ωB97M-V//r²SCAN+rVV10 predicts that the reaction O-H* + Hf(NMe2)4 → O-Hf(NMe2)3* + HNMe2 (Hf(NMe2)4 = tetrakis(dimethylamido)hafnium) at a full inhibitor layer of pinacolborane (bound by HBpin + H* → BC6H12O2* + H2; 3.3 per nm²), less one molecule per cell, on a-HfO2 with an OH site density of 6.7 sites/nm² (supercell area of 1.19 nm²) (remark: not checked against measurements; a surface atom is drawn up, over an unknown barrier; one patch of a glass that a learned potential made) has a ΔE_rxn (separated reactants → adsorbed products) of 0.88 eV.

rev-vdW-DF2//r²SCAN+rVV10 predicts that the reaction Si2Cl6 → Si(SiCl3)Cl2* + Cl* at a full inhibitor layer of aniline (bound by aniline → C6H6N* + ½ H2; 4.5 per nm²), less one molecule per cell, on pristine TiN(100) (supercell area of 1.78 nm²) (remark: not checked against measurements) has a ΔE_rxn (separated reactants → adsorbed products) of -1.18 eV.